| crystal | case | functional | remark | ¹⁷O quadrupolar coupling constant C_Q [MHz] |
|---|---|---|---|---|
| reduced-density amorphous InGaZnO4 (ρ = 5.53 g cm⁻³) | O atom (bonded to 2 In and 2 Ga; 2.89 Å from the defect) at an O vacancy (charge +2; the missing O was bonded to 3 In and 1 Ga; nearest metals In at 1.7 Å, Ga at 2.5 Å, In at 2.5 Å, In at 2.6 Å and Zn at 3.0 Å) | LAK on r²SCAN geometries | such values missed their lab check; a learned potential made the glass; includes a lasting rearrangement of the glass | 3.22 |